HSE06 hybrid DFT gives a V₈W(1 0 1) slab (I4/mmm) (slab thickness = 11.3 Å) (remark: doubtful: it includes the strain energy of another functional's geometry) a surface energy σ of 2.7 J m-2. r2SCAN meta-GGA predicts that a Cd₂In₂O₅(11-20) slab (R3m) (slab thickness = 5.3 Å) has a surface energy σ of 1.0 J m-2. MACE-MPA-0 (machine-learned potential) predicts that the (11-20) surface of MgLa2SnO6 (R-3) (8.5 Å film) has a surface energy σ of 1.0 J m-2. SevenNet-l3i5 (machine-learned potential) predicts that a BaAuNiSn₂(1 0 0) slab (P4/nmm) (slab thickness = 9.4 Å) has a surface energy σ of 0.4 J m-2. DFT (PBEsol) gives a Pd₃Ni₂(1 1 0) slab (C2/c) (slab thickness = 8.2 Å) a surface energy σ of 2.1 J m-2. SevenNet-0 (machine-learned potential) predicts that a Ni₃Fe(0001) slab (P6₃/mmc) (slab thickness = 8.0 Å) has a surface energy σ of 1.7 J m-2. rMS-RPBEl predicts that the (110) surface of BaAg2SiSe2Te2 (Fmm2) (7.3 Å film) (remark: doubtful: it includes the strain energy of another functional's geometry) has a surface energy σ of 0.1 J m-2. BLYP predicts that a V₃Ag₂(1 1 0) slab (I4/mmm) (slab thickness = 6.4 Å) (remark: doubtful: it includes the strain energy of another functional's geometry) has a surface energy σ of 1.3 J m-2. rVV10 predicts that a Pd₄Te(0 0 1) slab (P-42₁c) (slab thickness = 14.4 Å) (remark: doubtful: it includes the strain energy of another functional's geometry) has a surface energy σ of 1.1 J m-2. HSE06 hybrid DFT gives an Y₅S₆(0 1 0) slab (C2/m) (slab thickness = 11.5 Å) (remark: doubtful: it includes the strain energy of another functional's geometry) a surface energy σ of 1.5 J m-2. DFT-LDA gives a Ti₂Si(10-10) slab (P6₃/mmc) (slab thickness = 15.2 Å) (remark: doubtful: it includes the strain energy of another functional's geometry) a surface energy σ of 2.7 J m-2. r2SCAN+D3(BJ) predicts that an Al₅PAsSb₃(0 1 0) slab (Imm2) (slab thickness = 8.4 Å) (remark: doubtful: it includes the strain energy of another functional's geometry) has a surface energy σ of 0.8 J m-2. DFT (PBEsol) predicts that a Ba₂CaB₂S₆(1 0 0) slab (C2/m) (slab thickness = 5.0 Å) has a surface energy σ of 0.5 J m-2. HSE06 hybrid DFT gives an Ir₆NiGa₅(0 0 1) slab (Immm) (slab thickness = 6.4 Å) (remark: doubtful: it includes the strain energy of another functional's geometry) a surface energy σ of 1.8 J m-2. TM predicts that a Sn₄Bi₂P(10-11) slab (R-3m) (slab thickness = 11.0 Å) (remark: doubtful: it includes the strain energy of another functional's geometry) has a surface energy σ of 0.5 J m-2. HSE06 hybrid DFT predicts that a Nb₂VSe₄(0 1 0) slab (C2/m) (slab thickness = 8.6 Å) (remark: not the ground state; doubtful: it includes the strain energy of another functional's geometry) has a surface energy σ of 1.0 J m-2.